B1 PbSe, Mn atom occupying a Pb lattice site by HSE (remark: this method missed its lab check) → only stable charge 0.00 e
gallium zinc oxide (amorphous, 1 Ga per 2 Zn), O atom (bonded to 1 Ga and 2 Zn; 3.32 Å from the defect) at an O vacancy with one H 3.9 Å away (charge -1; as H on metal; the missing O was bonded to 4 Zn; the metals nearest to the vacant site are Zn at 1.6 Å, Zn at 1.8 Å, Zn at 1.9 Å, Zn at 2.1 Å and Zn at 2.9 Å) by HSE06 on r²SCAN geometries (remark: such values missed their lab check; a learned potential made the glass; it may ionize in a larger cell; metals trap two of the electrons, and in HSE06 such forms are almost never as stable as charge +1) → quadrupole coupling C_Q of ¹⁷O 5.63 MHz
CoSi (P213, No. 198), cleavage on the (110) plane, B20 structure, split where atomic planes are 0.39 Å apart, Si exposed on either face by r²SCAN (remark: r2SCAN probably overstates the clean faces' magnetism) → largest atomic magnetic moment (rigidly separated, far apart) 1.12 μB
amorphous In-Ga-Zn-O (In:Ga:Zn = 1:4:1), O atom (bonded to 3 Ga; 2.72 Å from the defect) at interstitial H (charge -1; as H on metal; nearest metals Ga at 1.6 Å, Ga at 1.8 Å, Zn at 2.8 Å, Ga at 3.1 Å and In at 3.2 Å) by LAK on r²SCAN geometries (remark: such values missed their lab check; a learned potential made the glass; usually not the lowest form at this charge) → quadrupole coupling C_Q of ¹⁷O 4.07 MHz
aqueous acid–base equilibrium [Fe(C2H6O7P2)(H2O)4] ⇌ H⁺ + [Fe(C2H5O7P2)(H2O)4]⁻, ligand, in any protonation state: 1-hydroxyethane-1,1-diphosphonate by PBE0-D3(BJ)/SMD//B3LYP-D4 with no outer waters and a literature proton hydration energy (remark: the same calculation in ωB97M-V/SMD missed its lab check; the method's mean absolute error on like measurements is 4.1 log units) → pKa at 25 °C 7.2
wurtzite ZnO(10-10) fluorinated to 11.9 F/nm², surface Zn atom (bonded to 2 O and 3 F; 2.5 Å below the adsorbate-free surface's top heavy atom) beside reacted InMe3 (split into C2H6In (on F and O) and CH3 (on Zn)), adsorbate coverage of 0.75 per nm² by PBEsol ΔSCF on r²SCAN+rVV10 geometries (remark: its lab check passed, but had no case like this; the surface is metastable, as it has a lower form; its calibration, in a metal, may not carry over; other products may be lower) → core-level Zn 2p3/2 binding energy (from the vacuum level of the adsorbate-free surface, calibrated to one measured line) 1028.14 eV
RP-type layered perovskite Ca4Hf3O10, (001) epilayer, biaxial strain +2%, SG P21/c, ideal R-P axes, a ≤ b by PBEsol on r²SCAN+rVV10 geometries (remark: this method missed its lab check; the Ruddlesden-Popper cell can't hold tilts that may lower it) → optical permittivity along a 4.27, optical permittivity along b 4.27, optical permittivity along c 4.18
OH-terminated amorphous InGaZnO4 (6.9 OH nm⁻²), C atom (in C8H23N2Si; bonded to 2 H, N and C; one of 4 alike) of reacted SiH2(NEt2)2 (turned into C8H23N2Si (with H from the slab, on Ga and O)), adsorbate coverage of 0.43 per nm² by r²SCAN ΔSCF on r²SCAN+rVV10 geometries (remark: not checked against measurements; one small patch, and a learned potential made the glass; the surface is metastable, as it has a lower form; other products may be lower) → core-level C 1s binding-energy shift (relative to C bonded to 2 H, N and C in gaseous SiH2(NEt2)2) -0.40 eV, initial-state part of the C 1s shift (relative to C bonded to 2 H, N and C in gaseous SiH2(NEt2)2) 0.53 eV, final-state (screening) part of the C 1s shift (relative to C bonded to 2 H, N and C in gaseous SiH2(NEt2)2) -0.93 eV
gaseous IrI(CO), name: carbonyliodoiridium by binary-encounter-Bethe (BEB) theory on G0W0 levels//ωB97X-D3(BJ) (remark: not checked against measurements; a ground state's spin is unsure) → peak total electron-impact ionization cross section 14.9 Å², electron energy at the peak of the ionization cross section 66 eV
sphalerite (ZnS), P atom occupying a S lattice site, charge +3, atom: P with 2 S at 2.17 to 2.18 Å and 2 Zn at 2.35 to 2.47 Å, part of the defect by r²SCAN → Bader charge of P (ground state) 0.18 e
the gas-phase dissociative electron attachment e⁻ + SeH(hmds) → SeH⁻ + hmds, hmds: bis(trimethylsilyl)amido by PBE0-D3(BJ)//ωB97X-D3(BJ) (remark: not checked against measurements) → thermochemical threshold energy at 0 K 0.42 eV
bixbyite In2O3 (Ia-3, No. 206), vacancy-Zn pair (V_In–Zn_In), on In bonded to 6 O at 2.18 Å on average and In bonded to 6 O at 2.19 Å on average, magnetization 0 μB per cell at charge -2 and 1 μB per cell at charge -3, not the lowest-energy form at charge -2 by HSE (remark: one charge is never the lowest (negative U); a lower electronic state was found; the pair isn't bound at some charges; one vibration describes it poorly; from an extrapolated curve; such values missed their lab check) → Huang Rhys factor (charge -3, from the geometry of charge -2) 120